Simulation summary

Calculations on sample 4 of the a-Ti0.50(Si,Ge)0.50/Si0.5Ge0.5 contact stack with P in place of Ge in the film (site 6, coordination shell of 7 Ti, 1 Ge and 1 Si) with a tunnelling model on HSE06 + spin-orbit coupling yield a log₁₀ of contact resistivity ρ_c in Ω-cm² of -8.66.
With PET-MAD (a learned potential), we obtain for Si migration along Si⁴⁺–O–Si⁴⁺ in a-SiO2 under +8.0% strain (model B, crossing 27, ∠Si–O–Si = 137°) a reaction energy of the hop of 0.0694 eV and an activation barrier E_a for the diffusion jump of 1.30 eV.
With HSE06 (VASP, unrelaxed, k points: 2), we obtain for sample 4 of Si0.5Ge0.5 contacted by amorphous Ti0.33(Si,Ge)0.67 with the Si atom at site 2 of plane 3 (adjacent to 1 Ge and 3 Si) replaced by Ga a segregation energy ΔE_seg vs. bulk of -0.687 eV and a change in electron Schottky barrier height of 0.591 eV.
Calculations on a-Ni0.50(Si,Ge)0.50/Si0.5Ge0.5 contact sample #4 with Si-site In (plane 2, site #4, neighbors 1 × Ni, 2 × Ge, 2 × Si) with DFT (r2SCAN) yield a dopant-induced volume change of 8.89 Å³, a residual energy following removal of the dopant impurity of 0.0010 eV and a magnitude of the irreversible volume change left after dopant removal of 0.18 Å³.
With r²SCAN (CP2K, on a learned potential's structure), we obtain for a Σ5(210) grain boundary in Cu, second form, with its roomy atom taken out and its tight atom taken out an area-specific resistance (ASR) of 0.1777 fΩ m².
With LDA (VASP, on a learned potential's structure), we obtain for a (20-23) ruthenium grain boundary in its second structural form an interfacial energy of the grain boundary of 2.17 J/m².
Calculations on the Si²⁺–O–Si⁴⁺ migration pathway for Na across bridge #15 (142° angle at O) at the model A Si(001)–SiO2 interface with PET-MAD (a learned potential) yield a defect formation energy relative to the atom in c-Si of -3.17 eV and an activation barrier E_a for the diffusion jump of 1.22 eV.
With hybrid DFT (HSE06), we obtain for Pt migration along the O-Si⁴⁺-O pathway at the Si(110)/SiO2 interface under -0.1% strain (model G, around site 18, Si-O-Si angles 137° and 153°) a defect formation energy relative to the atom in c-Si of 2.24 eV, a reaction energy of the hop of 1.48 eV and an activation barrier E_a for the diffusion jump of 2.86 eV.
With PET-MAD (a learned potential, grain ang: 18, relaxed ang: 12), we obtain for the Cu Σ19(116) GB with one C atom in interstitial position 1 and another replacing Cu at the open site an average segregation energy per defect of -1.17 eV, an interfacial energy of the grain boundary of -0.166 J/m² and a volume expansion per unit boundary area of 0.584 Å.
With r²SCAN (VASP), we obtain for O-covered Mo(110) under a strain of +6% an E_ad of O at 1/4 ML coverage of -4.22 eV, an incremental adsorption energy of O from 1/4 to 1/2 ML coverage of -4.17 eV, a ΔE_ads(O, 1/2 → 1 ML) of -3.59 eV and an O–surface stretching frequency at 1/4 ML of 442 cm-1.
With BEEF-vdW (Quantum ESPRESSO), we obtain for oxygen on Ag(111) at +1% strain an E_ad of O at 1/4 ML coverage of -0.28 eV, an incremental adsorption energy of O from 1/4 to 1/2 ML coverage of 0.637 eV, a Δφ(θ = 1/4 ML) of 1.24 eV and an O–surface stretching frequency at 1/4 ML of 337 cm-1.
Calculations on In for Si in plane 3 (site 1, with 4 Si as neighbours) at a contact of amorphous Ti0.50Si0.50 on Si, sample 3 with HSE06 + spin-orbit coupling yield a segregation energy ΔE_seg vs. bulk of -1.47 eV and a change in electron Schottky barrier height of 0.325 eV.
Calculations on a Σ19(116) grain boundary in W with O in hole 1 with PET-MAD (a learned potential) yield an average segregation energy per defect of -2.79 eV and a volume expansion per unit boundary area of 0.346 Å.
Calculations on SiHF insertion into H3Si-SbH2 with OrbMol (a learned potential, on PBE0 structures) yield a binding energy E_b of the complex of 27.79 kJ mol⁻¹, a barrier to insertion of 18.43 kJ mol⁻¹ and a ΔE_rxn of -173.42 kJ mol⁻¹.
Calculations on oxygen adsorbed on Pd(111) after dosing 1 L O2 at 700 K with PET-MAD (a learned potential) yield a differential adsorption energy of atomic oxygen at the coverage reached of -2.23 eV and an average E_ads of O of -2.21 eV.
With PET-MAD (a learned potential, grain ang: 18, relaxed ang: 14), we obtain for the Cu Σ3(111) grain boundary with S substituted at the loose site and a vacancy at the tight site (7× supercell) an average segregation energy per defect of -0.231 eV, an interfacial energy of the grain boundary of 0.318 J/m² and a volume expansion per unit boundary area of 0.569 Å.
Calculations on O-covered Rh(111) under a strain of -0.5% with PET-MAD (a learned potential) yield an E_ad of O at 1/4 ML coverage of -2.90 eV, an incremental adsorption energy of O from 1/4 to 1/2 ML coverage of -2.38 eV, a ΔE_ads(O, 1/2 → 1 ML) of -1.23 eV and an O–surface stretching frequency at 1/4 ML of 519 cm-1.
Calculations on B in a void of the film (site 2, with 1 Ti and 2 Ge as neighbours) at a contact of amorphous Ti0.50Ge0.50 on Ge, sample 1 with PET-MAD (a learned potential, unrelaxed) yield a segregation energy ΔE_seg vs. bulk of 1.24 eV.
Calculations on an amorphous Ti0.50Si0.50 contact on Si (sample 15) with Ga in place of the Si atom at site 7 in the film (adjacent to 7 Ti and 1 Si) with r²SCAN (our DFT code, on VASP's structure) yield a segregation energy ΔE_seg vs. bulk of -0.704 eV and a change in electron Schottky barrier height of 0.00183 eV.
With PET-MAD (a learned potential), we obtain for C migration along the NH–Ge–NH path (each NH replacing O, Ge replacing Si⁴⁺) at the Si(001)/SiO2 interface under -2.0% strain (model A, around site 4, Si–O–Si angles of 126° and 162°) a reaction energy of the hop of 1.40 eV and an activation barrier E_a for the diffusion jump of 2.17 eV.
With PET-MAD (a learned potential), we obtain for a Σ3(112) grain boundary in W with H in hole 3 an average segregation energy per defect of -0.594 eV, an interfacial energy of the grain boundary of -0.0428 J/m² and a volume expansion per unit boundary area of 0.179 Å.
Calculations on the insertion of AlF into the H3Si–F bond with ωB97M-V (PySCF, def2-TZVPD) yield a binding energy E_b of the complex of 14.31 kJ mol⁻¹ and a ΔE_rxn of -98.60 kJ mol⁻¹.
With PET-MAD (a learned potential, unrelaxed), we obtain for Se for Si in the film (site 2, with 4 Ti and 2 Si as neighbours) at a contact of amorphous Ti0.50Si0.50 on Si, wide sample 3 a segregation energy ΔE_seg vs. bulk of -1.74 eV.
Calculations on the Mo Σ3(112) grain boundary with S substituted at the loose site with PET-MAD (a learned potential) yield an average segregation energy per defect of -1.03 eV and a volume expansion per unit boundary area of 0.910 Å.
With PET-MAD (a learned potential), we obtain for Ge hopping along Si⁰-Ge(for Si¹⁺)-O at a Si(110)/SiO2 interface, model D (entry 50: Si-Si 2.33 Å, Si-O-Si 149°) a reaction energy of the hop of -0.000122 eV and an activation barrier E_a for the diffusion jump of 1.91 eV.
Calculations on gallium diffusion via Si³⁺-O-Si⁴⁺ across site 2 (Si-O-Si bond angle of 125°) in model B of the +4.0%-strained SiO2/Si(001) interface with hybrid DFT (HSE06) yield a defect formation energy relative to the atom in c-Si of 2.36 eV and a reaction energy of the hop of -0.290 eV.
Calculations on boron moving along the Si(III)-O-Si(IV) bridge (no. 1, bridging angle 123°) at the interface between (001)-oriented silicon and SiO2 (model B, charge q = +1) with PET-MAD (a learned potential) yield a ΔE_f referenced to the atom in the Si crystal and the host at the same charge q of 2.86 eV and a reaction energy of the hop of -0.939 eV.
With LDA (SIESTA, on a learned potential's structure, single-ζ), we obtain for a Σ5(310) grain boundary in Co, second form an area-specific resistance (ASR) of 0.6159 fΩ m².
Calculations on Pb migration along the O–C–O path (C replacing Si⁴⁺) at the Si(110)/SiO2 interface under +4.0% strain (model A, around site 12, Si–O–Si angles of 131° and 129°) with PET-MAD (a learned potential) yield a reaction energy of the hop of 0.161 eV and an activation barrier E_a for the diffusion jump of 2.84 eV.
Calculations on Cu Σ3(112) GB + O (interstitial, site 1) with PET-MAD (a learned potential, grain ang: 18, relaxed ang: 13) yield an average segregation energy per defect of -0.809 eV, an interfacial energy of the grain boundary of -0.182 J/m² and a volume expansion per unit boundary area of 0.563 Å.
With r²SCAN (our DFT code, on a learned potential's structure), we obtain for Mo Σ3(112) GB + C (interstitial, site 1) an area-specific resistance (ASR) of 1.045 fΩ m².
Calculations on the Al-for-Si substitution on the amorphous side of the Ti0.33(Si,Ge)0.67/Si0.5Ge0.5 junction (sample 4, site 7, local environment: 4 Ti, 2 Ge, 2 Si) with r²SCAN (VASP, relaxed) yield a segregation energy ΔE_seg vs. bulk of -0.683 eV, a change in electron Schottky barrier height of -0.013 eV and a dopant-induced volume change of 2.01 Å³.